gaseous In(allyl)Me2⁻, doublet, anion of: (allyl)dimethylindium | ωB97X-D3(BJ) | shortest In–C bond length (central atom to ligand): 2.223 angstrom | longest center-to-ligand In–C distance: 3.851 angstrom | C-In-C bond angle: 110 ° | smallest C-In-allyl angle: 90 degrees | largest C-In-allyl angle: 94 degrees
reaction Rh(acac)3* → Rh(CH3C(O)CHC(CH2)O)(acac)2* + H* on Rh(211) precovered with 0.6 CH3 per nm², 1.78 nm² cell, acac: acetylacetonate | harmonic transition-state theory on rev-vdW-DF2 (remark: this method missed its lab check on clean surfaces' barriers; any barrier to entering the layer is left out; may be too fast, as any rise to the separated fragments isn't counted) | base-10 logarithm of the reaction probability per incident gas molecule at 300 °C, if not blocked by the layer: 0.0
OH-terminated α-cristobalite SiO2(101) with 4.9 single Si-OH groups per nm², band of the wag of NH2 bonded to Hf (one mode per cell) at the reacting site after the step O-HfI3* + NH3 → O-HfI2(NH2)* + HI (earlier: HfI4 binds at O-H and loses I as HI), lateral cell size 1.6 nm² | r²SCAN+rVV10 (remark: the product may have lower forms; less sure, as it couples to atoms that were held) | share of the assigned vibration in the band: 76 %
monoclinic HfO2, Zr-on-Hf substitution neighboring a Sc-on-Hf substitution, charge +1, spin 1, about C1 symmetry, nucleus: Hf with 7 O at 2.04 to 2.24 Å, 2.16 Å from the atom with the most spin | DD-PBE0 on HSE06 geometries (remark: the isotropic part lacks core polarization) | isotropic component of the ¹⁷⁷Hf hyperfine tensor: -8.75 MHz | dipolar ¹⁷⁷Hf hyperfine coupling constant T (A∥ = a_iso + 2T): -0.39 MHz
pristine AlN(10-10), ordered monolayer of the alcohol C8H18O (R-OH → RO* + H*, R = octyl, H* on a surface anion), coverage 3.24 molecules nm⁻², 1 per surface cell | BEEF-vdW on rev-vdW-DF2 geometries (remark: this kind of calculation missed its lab check; such changes were mostly too negative) | coating-induced work function change Δφ from the vacuum level shift under flat-band conditions: 0.19 eV
Si2H6 on Si-terminated NbSi2(10-12) with a preadsorbed CH3O density of 7.8 × 10¹⁴ cm⁻², simulation cell of 1.53 nm² in the surface plane | RPBE//rev-vdW-DF2 (remark: the same calculation in rev-vdW-DF2 missed its lab check on clean surfaces; the surface itself rearranges; an adsorbed state may be short-lived; it may split as it lands; it binds differently on the clean surface) | adsorption energy relative to that on the clean surface (positive = destabilized): 0.28 eV
clean bixbyite In2O3(111) surface, surface In atom (bonded to 5 O, and to Cl of the adsorbate; 0.8 Å below the adsorbate-free surface's top heavy atom) beside reacted HfCl4 (split into Cl3Hf (on In and O) and Cl (on In)), adsorption density 0.56 nm⁻² | HSE06 ΔSCF on r²SCAN+rVV10 geometries (remark: its lab check passed, but had no case like this; its calibration, in a metal, may not carry over; other products may be lower) | In 3d5/2 core-level binding energy (CLBE, from the surface's pre-adsorption vacuum level, aligned to one measured peak): 449.28 eV
the aqueous cleavage of the Zn-O bond of Zn(OH)(H2O)2-OZn(OH)(H2O)2 (a cluster model of an oxide of In, Ga, Zn or Sn, such as IGZO or ITO) by HBr, 3 further explicit waters, etchant at 1 mol/L, its parts already together, an alternative to the lowest path found, a path on which the metal first binds the new group | ωB97M-V/SMD//B3LYP-D4 (remark: this method missed its lab check; rough, as a constrained structure stands in for a saddle; the metal has fewer neighbors than in many solids, so may react far more easily than its film; the metal may hold too few waters; ωB97M-V's barriers on metals are below measured ones; forms with a further bridge, which can be much lower, were left out) | activation free energy at 25 °C (largest rise from the reactants or any earlier minimum): 51.9 kJ mol⁻¹
am-InGaZnO4, In atom (bonded to 5 O; 3.35 Å from the defect) at an O vacancy holding one H (charge -1; as H on metal; the missing O was bonded to 1 Ga and 3 Zn; nearest metals Zn at 1.6 Å, Zn at 1.8 Å, Ga at 1.9 Å, Zn at 2.0 Å and In at 3.4 Å) | LAK on r²SCAN geometries (remark: such values missed their lab check, which had only other elements; a learned potential made the glass; metals trap two of the electrons, and in HSE06 such forms are almost never as stable as charge +1) | indium-115 quadrupolar coupling C_Q: -125 MHz
amorphous In-Ga-Zn oxide (In:Ga:Zn = 3:2:1), O atom (bonded to 2 In and 2 Ga; 3.71 Å from the defect) at an O vacancy (charge +2; the missing O was bonded to 2 In, 1 Ga and 1 Zn; nearest metals In at 2.4 Å, In at 2.5 Å, Ga at 2.6 Å, Zn at 2.9 Å and Zn at 3.0 Å) | DFT-r2SCAN (remark: not checked against measurements; a learned potential made the glass; without the cell's charged background, about 0.2 eV higher per unit of positive charge; with the core hole its sign may differ) | initial-state O 1s binding energy relative to the average for oxygen in the defect-free film: 0.26 eV | initial-state contribution to the O 1s binding energy shift, referenced to the same atom with no defect present: 0.11 eV
an extra N atom in amorphous TaC, mean over cells, without zero-point energy | PBEsol on rescaled r²SCAN geometries (remark: not checked against measurements; a cell of the glass isn't fully settled; the settled glass's own saddles weren't calculated, which makes the barrier unsure; the chain of hops may not join up in DFT; an unconverged hop may be higher; for H in metallic glasses such barriers are mostly above the measured ones; a learned potential made the glass) | permeation activation energy (per atom, referenced to gas-phase N2): 1.75 eV
pristine tungsten (110) substrate, C atom (bonded to H and 2 C, and to W of the surface; one of 2 alike) of intact adsorbed Pt(MeCp)Me3, adsorption density 0.88 nm⁻² | r²SCAN+rVV10 (remark: partly dissociated, with a bond stretched by over 18%; at best metastable, as a reacted form is lower) | d(C–H): 1.09 angstrom | length of the shortest carbon–carbon bond: 1.46 angstrom | maximum C–C bond length: 1.51 angstrom | C–W bond length to the surface: 2.25 angstrom | vertical offset Δz from the highest non-H atom of the pre-adsorption surface: 2.2 angstrom